Computed values

Compound	Space group	Method	Spectral width of the indefinite-permittivity range [eV]	Average interband contribution to Im(ε) in the 800–2500 nm range
Mg2ZrPd	Cmcm	r2SCAN	0.00	42